Computed values

compound  space group  system  functional  remark  core-level Cl 2p binding-energy shift (relative to Cl on O's site at charge +1) [eV]
beta-Ga2O3  C2/m  Cl on O's site next to Mg on Ga's site, charge 0, on the Ga site with 6 O at 1.94 to 2.07 Å and the O site with 3 Ga at 1.84 to 1.94 Å, atom: Cl with 2 Ga at 2.24 to 2.38 Å, 1 Mg at 2.40 Å and 3 O at 2.84 to 2.87 Å, part of the defect  HSE06 ΔSCF on r2SCAN geometries  such values missed their lab check, which had only other elements  -0.47
m-ZrO₂  -  carbon atom occupying an oxygen lattice site complexed with a chlorine atom occupying an oxygen lattice site, charge +3, on the O site with 3 Zr at 2.05 to 2.16 Å, atom: Cl with 6 Zr at 2.45 to 3.30 Å and 8 O at 2.74 to 3.09 Å, part of the defect  PBEsol ΔSCF on r2SCAN geometries  such values missed their lab check, which had only other elements  0.38